Simulation summary

compound	symmetry	case	method	remark	result
(100) surface of Si₀.₅Ge₀.₅ in the 2×1 reconstruction with one Cl at each end of every dimer	-	etch step (*Ge)2(*SiCl)GeCl + H(g) → (*Ge)(*SiCl)GeHCl + *Ge• (H• breaking the Ge-Ge back bond), at a site with one Ge that starts bonded to Cl at 2.16, Ge at 2.44, Ge at 2.45 and Si at 2.47 Å, whose 2.45 Å bond breaks, 1.22 nm² cell	r2SCAN+rVV10	one random arrangement of the alloy	zero-point energy correction to the reaction energy relative to the separated reactants 0.19 eV
Mg-substituted polar orthorhombic Hf₀.₅Zr₀.₅O₂ with Mg on 3.12% of cation sites and 1.56% of the O sites vacant to compensate it	-	one Zr₁₆Hf₁₅MgO₆₃ quasi-random supercell as a single-domain (111) film, equibiaxial strain of -2%, Voigt axes set with 1 on the long axis and 3 on the polarization vector counted from the fluorite structure	DFT-LDA	not checked against measurements	stiffness coefficient C44 87 GPa; stiffness coefficient C55 95 GPa; stiffness coefficient C66 130 GPa
c-silicon	-	nearest-neighbor N_{Si}–Oᵢ pair, charge 0, spin 1/2, about C1 symmetry, nucleus: Si with 4 Si at 2.35 to 2.36 Å, 3.73 Å from the atom with the most spin	PBEsol on HSE06 geometries	-	net spin within the atom's Voronoi cell 0.034 electrons
A-type lanthanum oxide	-	Va_{O}, O site with 4 La ligands, mean bond length 2.39 Å, net spin moment 0 μB when the charge is +2 and 1 μB when it is +1, metastable geometry at charge +1	HSE	-	(+2/+1) level relative to the valence band maximum 3.79 eV; (+2/+1) level's depth below the conduction band minimum 1.44 eV
Gd-substituted polar orthorhombic ZrO₂ with Gd on 12.5% of cation sites and 3.12% of the O sites vacant to compensate it	-	(111)-oriented film at 0% biaxial strain, single Zr₂₈Gd₄O₆₂ special quasirandom structure	r2SCAN+rVV10	a more distorted form of the stress-free polar phase is lower	average Z*_Born(Gd) 4.05 e; average Z*_Born(Zr) 5.30 e; average Z*_Born(O) -2.65 e
hydroxylated α-Al₂O₃(0001) slab carrying 15.3 bridging OH groups per square nanometer of surface	-	surface O atom (bonded to 2 Al, and to Zr of the adsorbate; level with the adsorbate-free surface's top heavy atom; one of 2 alike) beside the adsorbed product of the step O-H* + O-ZrCl3* → (O)2ZrCl2* + HCl (earlier: ZrCl4 binds at O-H and loses Cl as HCl), surface coverage 0.73 nm⁻²	r2SCAN ΔSCF on r2SCAN+rVV10 geometries	its lab check passed, but had no case like this; the product may have lower forms	O 1s binding energy (referenced to the vacuum level of the adsorbate-free surface, calibrated to one measured line) 534.16 eV; O 1s relative binding energy (substrate line set to zero) -0.08 eV; initial-state contribution to the substrate-referenced oxygen 1s binding-energy shift 0.13 eV; final-state contribution to the O 1s core-level shift relative to the substrate peak -0.21 eV
attack of aqueous HF on Si(GeH₃)(SiH₃)₂–H (molecular model of SiGe) with Si–H bond rupture	-	with 3 extra explicit water molecules and 1 M etchant, via an associative route	PBE0-D3(BJ)/SMD//B3LYP-D4	this method missed its lab check	ΔG‡ at 25 °C (maximum rise in G from the reactants or any prior minimum) 84.1 kJ mol⁻¹; decadic logarithm of the Eyring–Polanyi rate per bond in s⁻¹ at 25 °C with etchant at 1 mol dm⁻³ -1.9
face-centered cubic aluminum	-	Cu_{Al}	r²SCAN	the same calculation in PBEsol missed its lab check	Ω_rel -5.5 Å^3; rate of change of formation energy with (111) in-plane biaxial tensile strain 37 meV/%; strain derivative of the defect formation energy under uniaxial tension along [100] 11 meV/%
a-InGaZnO (In:Ga:Zn = 1:3:6)	-	O atom (of a hydroxyl; neighbours Zn at 2.08 Å (which has 5 O), Zn at 2.15 Å (5 O), In at 2.32 Å (6 O); H at 0.966 Å; 0.97 Å from the defect) at interstitial H (charge +1; as a hydroxyl; nearest metals Zn at 2.5 Å, Zn at 2.5 Å, Zn at 2.5 Å, In at 2.6 Å and Zn at 3.1 Å), convolved with a 1 eV broadening function, energies calibrated on the observed peak of ZnO	r2SCAN with a full core hole	not checked against measurements; a learned potential made the glass	absolute height of the 1st of 3 peaks in the oxygen K-edge absorption spectrum 1.51 Mb; peak absorption cross section at the oxygen K edge (2nd peak out of 3) 0.67 Mb; maximum cross-section of the 3rd of 3 peaks in the O K-edge absorption spectrum 0.73 Mb
orthorhombic In₉Ni₄Y₁₁	Cmmm	r2SCAN cell and atomic positions, with b > a > c	HSE06 + Boltzmann transport with a constant mean free path	not checked against measurements	three-axis-averaged transverse orbital Δρ/ρ(0) at Bℓ = 100 T nm (ℓ the mean free path) 4.7 %; three-axis-averaged transverse orbital Δρ/ρ(0) at Bℓ = 1000 T nm (ℓ the mean free path) 100 %; orbital contribution to the longitudinal magnetoresistance at Bλ = 100 T nm, averaged over x, y and z 2.1 %; orbital contribution to the longitudinal magnetoresistance at Bλ = 1000 T nm, averaged over x, y and z 24 %
initially bare a-InGaZnO₄ with 12.0 HF adsorbed per nm²	-	removal of one surface atom as H2O(g), cell area 1.16 nm²	HSE06//r2SCAN+rVV10	not checked against measurements; a rebuilt layer, which a real surface needn't reach; an upper bound; one patch of a glass that a learned potential made	energy cost of removal at the easiest site found, with any ligands abstracted from the surface 0.85 eV
cubic niobium	Im-3m	freestanding 0.23 nm (110) film, conduction along [001] at 300 K, thickness of 1 atomic plane	r²SCAN	not checked against measurements	ballistic Landauer conductance per unit width at μ − EF = -0.2 eV 7.65 G₀/nm; ballistic Landauer conductance per unit width at μ − EF = -0.1 eV 7.77 G₀/nm; ballistic Landauer conductance per unit width at μ − EF = +0.1 eV 8.23 G₀/nm; ballistic Landauer conductance per unit width at μ − EF = +0.2 eV 8.57 G₀/nm
gas-phase dissociative electron attachment e⁻ + InCl2(dmae) → InCl(dmae)⁻ + Cl	-	dmae: 2-dimethylaminoethoxo	r2SCAN-D4//ωB97X-D3(BJ)	not checked against measurements	Eth (thermochemical, 0 K) 1.68 eV
t-HfO₂ (110) slab in vacuum (P42/nmc, 6 cation layers)	-	Miller indices referred to a 3.6 × 3.6 × 5.2 Å cell, 1 HF adsorbed per 26 Å² surface cell on each side	r2SCAN+rVV10	not checked against measurements; it may have no barrier to the lower form; sensitive to the arrangement of H; only metastable	magnitude of the vacuum-level offset between the two faces 0.02 eV
an isolated pair of neutral Ar and Ca atoms	-	lowest electronic state found, relative to the separate atoms	scalar-relativistic LDA	not checked against measurements	V(r = 3 Å) 0.089 eV; V(r = 3.25 Å) 0.027 eV; V(r = 3.5 Å) -0.010 eV; V(r = 3.75 Å) -0.029 eV; V(r = 4 Å) -0.037 eV
a stack of α-In2Se3-type In2S3 (fourfold side up), α-In2Se3-type In2S3 (fourfold side up) and α-In2Se3-type In2S3 (fourfold side down) (bottom to top) in AcBbA BaCcB CaAbC stacking	-	sites lettered from the bottom, anions in capitals	optB86b-vdW	not checked against measurements; rough, as the gap is nearly or fully closed	Δz between the facing atomic planes of layers 1 and 2 (bottom layer = 1) 2.975 Å; Δz between the facing atomic planes of layers 2 and 3 (bottom layer = 1) 2.954 Å